Q: What does r²SCAN+D3(BJ)-ATM give for In3ScS6 (space group No. 11)?
A: The electron effective mass is 1.19 m_e.

Task: estimate the DFT-PBEsol result for lithium manganate(V) (space group No. 31).
Answer: bulk modulus 67 GPa

Task: estimate the vdW-DF-C09 result for a (10-10) slab of AlIrLa (space group No. 189) (slab thickness = 18.3 Å).
Answer: calculated band gap 0.00 eV

Task: estimate the mBEEF result for the (110) surface of BiAsSe (space group Pnma) (8.7 Å film).
Answer: ionization potential 5.04 eV

Task: estimate the DFT-PBEsol result for a (11-20) slab of NiRu3Mo2 (space group No. 187) (slab thickness = 6.8 Å).
Answer: work function 4.26 eV

Q: What does HSE12 give for the (100) surface of Mg2Zn3Al2 (space group C2/m) (9.1 Å film) (remark: doubtful: it includes the strain energy of another functional's geometry)?
A: The surface energy is 0.76 J/m2.

Task: estimate the DFT-PBEsol result for Pb substituting for In in Ag5In (space group P-62m) (1 in 6).
Answer: substitution energy 0.72 eV

Q: What does TM give for a (10-10) slab of ordered InP0.5Sb0.5 (space group No. 164) (slab thickness = 3.4 Å) (remark: doubtful: it includes the strain energy of another functional's geometry)?
A: The surface energy is 0.62 J/m2.

Q: What does HSE12s give for a (110) slab of CoRh (space group No. 141) (slab thickness = 10.2 Å)?
A: The density of states within about 0.2 eV of the Fermi level is 0.338 states/eV per atom, the spin polarisation near the Fermi level is -33.59 % and the largest spin moment on one atom is 2.586 μB.

Task: estimate the TM result for As substituting for Si (site 2 of 2) in Ti5Si4 (space group P41212) (1 in 16).
Answer: density of states within about 0.4 eV of the Fermi level 0.600 states/eV per atom

Q: What does r²SCAN+D3(BJ)-ATM give for RhCu8 (space group I4/mmm)?
A: The formation energy is 0.01 eV/atom.

Q: What does DFT-PBEsol give for the point defect Sn_{As} in PtBaAs2O8 (space group No. 12) (1 out of 6) (remark: doubtful: two programs disagree under PBEsol)?
A: The substitution energy is 1.48 eV.